1. Cu in Fm-3m, No. 225, N-O interstitial pair, 108 atoms in the defect-free supercell: RPBE on rescaled r²SCAN geometries (remark: not checked against measurements) binding energy (most stable structure identified, positive for attraction and negative for repulsion) 0.078 eV